Compound  Space group  Case  Method  Remark  Result
Co(CO)3(NO) adsorbed on Co/Si-terminated CoSi2(110)  -  -  RPBE//rev-vdW-DF2  the same calculation in rev-vdW-DF2 missed its lab check on binding energies; a bond is so stretched that an adsorbate may be little more than its pieces; a ligand is bound by another atom than usual  ΔG_ads (harmonic approximation, 200 °C, 10 Pa) 0.57 eV; ΔG_ads (harmonic approximation, 300 °C, 10 Pa) 0.88 eV; ΔG_ads (harmonic approximation, 400 °C, 10 Pa) 1.18 eV
initially bare amorphous InGaZnO4 surface with O replaced by 2 F (0.9 per nm²)  -  recoil ejection of F from the surface, kick along the outward normal to the F atom, which has 1 F-In and 1 F-Ga bonds to the surface and is outermost, 1.16 nm² cell at 0 K  HSE06 on r2SCAN geometries  not checked against measurements; a learned potential made the glass  unrelaxed removal energy of neutral F (all atoms fixed) 5.65 eV
non-crystalline In-Zn oxide of metal composition In:Zn = 5:1  -  In atom (bonded to 6 O at 2.12 to 2.31 Å), defect-free, quenched sample 4  HSE06 on r2SCAN geometries  such values missed their lab check, which had only other elements; a learned potential made the glass  QCC C_Q for In-115 96 MHz
amorphous In-Ga-Zn oxide (In:Ga:Zn = 4:1:1)  -  O atom (of a hydroxyl; neighbours Ga at 1.91 Å (which has 4 O), In at 2.28 Å (5 O), In at 2.61 Å (6 O); H at 0.970 Å; 0.97 Å from the defect) at interstitial H (charge -1; as a hydroxyl; nearest metals Ga at 2.4 Å, In at 2.7 Å, In at 2.7 Å, In at 2.9 Å and In at 3.1 Å)  DFT-r2SCAN  such values missed their lab check; a learned potential made the glass; metals trap two of the electrons, and in HSE06 such forms are almost never as stable as charge +1; includes a lasting rearrangement of the glass  oxygen-17 quadrupolar coupling C_Q -6.72 MHz; ηQ 0.77
Co substituting for Ni at the Σ5 (310)[001] symmetric tilt grain boundary in fluorite NiSi2  -  substituting for Ni 3.0 Å from the boundary plane, one solute atom per 0.92 nm²  DFT-r2SCAN  not checked against measurements  segregation energy relative to a substitutional site in bulk NiSi2 (negative = favorable segregation) 0.24 eV
a-HfAl2O5  -  one H2 molecule, at one cell's bottleneck, in a ring of 3 Al, 2 Hf and 5 O atoms, centred 1.59 Å from the nearest atom of the undisturbed glass, closest contact H to O 1.93 Å, at the transition state  r2SCAN+rVV10  a learned potential made the glass; bonds of the glass change; for the intact gas, which may also react with the glass  highest harmonic frequency of the guest (host atoms fixed) 4370 cm-1; guest harm. vib. freq. (2nd highest, glass fixed) 1010 cm-1; 3rd largest harmonic wavenumber of the guest species with the host immobilized 880 cm-1; 4th highest harmonic frequency of the guest (host atoms fixed) 680 cm-1; 5th highest harmonic frequency of the guest (host atoms fixed) 550 cm-1
bare Al(111)  -  ordered monolayer of the thiol C12H10S (R-SH → RS* + ½ H2, R = biphenyl-4-yl), 3.63 molecules per nm², 1 per cell  rev-vdW-DF2  -  mean count of surface attachment bonds 2 per molecule; mean d(S_mol–Al_surf) 2.46 angstrom
otherwise H-covered 4H-SiC(000-1) with bilayer steps  -  reaction SiF4(g) → SiF3* + F* (dissociative adsorption; SiF3 goes to the Si atom and F to the C atom) at an atom of a step's edge and the lower terrace's nearest (bare Si and bare C), 2.62 nm² cell  rev-vdW-DF2//r2SCAN+rVV10  not checked against measurements  ΔE_ads before reaction (negative if bound) -0.27 eV; reaction energy relative to the separated reactants -0.75 eV; energy change from the separated reactants to the product, at the best site located -2.67 eV
C at the coincidence interface of Cu(111) with two sheets of 2H-MoS2  -  one solute atom per 1.04 nm², matched at 19:12 surface cells, rotated by 6.6°, MoS2 strained by -0.2% and -0.2%  r2SCAN+rVV10  not checked against measurements; an idealized interface, with no sites tried inside the MoS2  fracture-surface segregation energy of an interstitial solute relative to bulk Cu, solute on the Cu side (negative if bound) -0.33 eV
amorphous ZrO2  -  reaction Zr-O + HBr → Zr-Br + H-O of one molecule with one Zr-O bond, at one 1.96 Å bond picked for a low transition state, with the attacked Zr bonded to 6 O, and the leaving O to 2 Zr at an angle of 146° to the bond, with the molecule beside it, before it reacts  r2SCAN+rVV10  a learned potential made the glass; other bonds change too  Bader charge on the attacked Zr atom 2.62 e; atoms-in-molecules (AIM) net charge of the leaving oxygen -1.33 e; AIM charge on the bromine atom from the reactant molecule -0.14 e; q_Bader(transferred H) 0.14 e
wurtzite gallium mononitride  -  (Sc(Ga) + Li(Ga)) complex, net spin 2 μB at charge 0 and 1 μB at charge -1  DD-r2SCAN  the spin is unsure; such values missed their lab check  vertical photoluminescence energy for electron capture at charge 0 2.05 eV; vertical photoionization energy for hole emission from charge state 0 1.64 eV
amorphous indium gallium zinc oxide with an atomic ratio of In:Ga:Zn = 1:2:1  -  H atom (of a hydroxyl; nearest O at 0.971 and 2.40 Å; its O has In at 2.17 Å (which has 5 O), In at 2.26 Å (6 O), Zn at 2.26 Å (5 O)) at interstitial H (charge +1; as a hydroxyl; nearest metals In at 2.6 Å, Zn at 2.7 Å, In at 2.8 Å, Zn at 2.9 Å and In at 3.0 Å)  HSE06 on r2SCAN geometries  such values missed their lab check, which had only other elements; a learned potential made the glass  ²H quadrupole coupling constant C_Q 0.286 MHz; ηQ 0.04
diamond-cubic Ge  Fd-3m  Al on Ge's site next to As on Ge's site, at the measured lattice, charge 0, C3v symmetry, local vibrational mode: the highest of 2, 2-fold degenerate  DFT-PBEsol  -  harmonic frequency calculated in the 64-atom host supercell with one k-point 377 cm-1
wurtzite aluminium nitride  P6_3mc, #186  (Zr(Al) + Ge(Al)) complex, charge +1, spin 1/2, about Cs symmetry, nucleus: Ge with 4 N at 1.85 to 1.89 Å, part of the defect, 3.35 Å from the atom with the most spin  DD-PBE0 on HSE06 geometries  this charge is never the stable one; the isotropic part lacks core polarization  isotropic component of the germanium-73 hyperfine tensor -43.1 MHz; uniaxial part (A∥ − A_iso)/2 of the Ge-73 hyperfine tensor -1.12 MHz
V_O with added F near the a-Al2O3/a-SiO2 interface  -  0.5 Å into the amorphous SiO2 from interface 1  TASK  one site in one model; includes a wider rearrangement of the stack; the same calculation in HSE06 missed its lab check  thermodynamic transition level ε(+1/-1) relative to the valence band maximum of amorphous Al2O3 3.79 eV
alpha-quartz silicon(IV) oxide  -  (O(i) + Zr(Si)) complex, charge +1, spin 1/2, about C1 symmetry  PBEsol on HSE06 geometries  -  sum of O atomic spin populations 1.00 electrons; sum of Si atomic spin populations 0.01 electrons; sum of Zr atomic spin populations 0.00 electrons
non-crystalline In-Zn oxide of metal composition In:Zn = 1:5  -  Zn atom (bonded to 4 O at 1.99 to 2.09 Å) (the higher in coupling of 2 such), defect-free, quenched sample 6  DFT-r2SCAN  such values missed their lab check; a learned potential made the glass; the sign means little, as η is near 1  C_Q (e²qQ/h) of ⁶⁷Zn -15.8 MHz; ηQ 0.93
monoclinic hafnium(IV) oxide  P2_1/c, #14  (Li(i) + N(O)) complex, charge 0, on the O site with 4 Hf at 2.14 to 2.25 Å, atom: Hf with 6 O at 2.10 to 2.28 Å, 1 N at 2.14 Å and 1 Li at 2.40 Å, 2.1 Å from the defect  DFT-r2SCAN  -  ground-state partial charge on hafnium from Bader analysis 2.56 e; Bader charge difference Δq of Hf (defective minus pristine crystal) -0.09 e
amorphous Ga2O3  -  O atom (bonded to 3 Ga; 3.12 Å from the defect) at an O vacancy holding two H (charge +2; as one H on metal and a hydroxyl; the missing O was bonded to 3 Ga; nearest metals Ga at 1.8 Å, Ga at 1.8 Å, Ga at 2.3 Å, Ga at 2.9 Å and Ga at 3.3 Å)  DFT-r2SCAN  such values missed their lab check; a learned potential made the glass  oxygen-17 quadrupolar coupling C_Q 5.78 MHz; ηQ 0.75
surface-fluorinated bixbyite In2O3(111), 3.4 bridging F nm⁻²  -  recoil ejection of InF from the surface, kick along the outward normal to the group InF as a whole with ligands that it shared with its neighbours, which has 3 In-O, 2 In-F and 2 F-In bonds to the surface and whose In lies 1.50 Å below the highest atom, 1.78 nm² cell at 0 K  RPBE on r2SCAN geometries  not checked against measurements  energy to remove a neutral InF fragment to infinity without any relaxation 7.45 eV
H3O⁺-assisted cleavage of the Si–O bond by HF in water for the Si(OH)3-OSi(OH)2F cluster model of SiO2  -  3 further explicit waters, etchant at 1 mol/L, its parts already together, associative path  ωB97M-V/SMD//B3LYP-D4  this method missed its lab check  free energy of the pre-reaction complex with respect to the isolated reactants at 25 °C 28.2 kJ mol⁻¹; G_rel of the 1st TS (Si–F formation with 2-fold H transfer, 25 °C, separated reactants as reference) 59.9 kJ mol⁻¹; Gibbs free energy at 25 °C of adduct intermediate Int1 referenced to the infinitely separated reactants 25.1 kJ mol⁻¹; G(INT2, adduct) − G(separated reactants) at 25 °C 45.2 kJ mol⁻¹; relative Gibbs energy of the post-reaction complex (25 °C, separated reactants as zero) 16.8 kJ mol⁻¹
V2AlC (vanadium aluminium carbide)  P6_3/mmc, #194  Sn(Al) center  DFT-r2SCAN  -  magnetic moment on the Sn atom 0 μ_B; V_rel 5.4 Å³; shortest tin-vanadium distance 2.75 angstrom; shortest tin-aluminum distance 2.96 angstrom
TaN(100) (cubic, clean, distorted)  -  surface Ta atom (bonded to 5 N, and to Cl of the adsorbate; 0.7 Å below the adsorbate-free surface's top heavy atom; one of 2 alike) beside intact adsorbed MoCl5, coverage 0.65 per nm²  r2SCAN ΔSCF on r2SCAN+rVV10 geometries  its lab check passed, but had no case like this; the thin slab distorts; the surface is metastable, as it has a lower form; may be in another magnetic state; the slab is probably too thin, so it may be 0.4 eV off  Ta 4f7/2 relative binding energy (substrate line set to zero) 0.03 eV; Ta 4f7/2 CLS in the initial-state approximation, relative to the substrate peak -0.05 eV; Ta 4f7/2 final-state shift vs. the substrate line 0.08 eV
Ga3AlP4  P-43m  Ni on Ga's site, an ordered alloy  r2SCAN with HSE06 band edges  less sure for a partly filled d or f shell; this method missed its lab check  (−1/0) thermodynamic transition level above the valence band edge 0.88 eV; (−1/0) thermodynamic transition level below the conduction band edge 1.41 eV; (−2/−1) thermodynamic transition level above the valence band edge 1.63 eV; (−2/−1) thermodynamic transition level below the conduction band edge 0.66 eV